r2SCAN predicts that Ga2Al2N3Sb in Amm2 has a heat of formation of -0.37 eV atom⁻¹. r2SCAN gives Ba$_2$Ga$_4$Te$_5$Se$_3$ in Pm a heat of formation of -1.06 eV atom⁻¹.